compound, space group, theory, result
trigonal Y₃MgAl₂, No. 164, DFT-r2SCAN, "electrons per atom (filled shells, Y 4d) 2.3; band centre from the Fermi level (filled shells, Y 4d) -1.64 eV; electrons per atom (filled shells, Al 3p) 2.4; band centre from the Fermi level (filled shells, Al 3p) -1.90 eV"
monoclinic Mn₃OF₅, No. 12, r2SCAN+U, net magnetic moment 0.44 μB per atom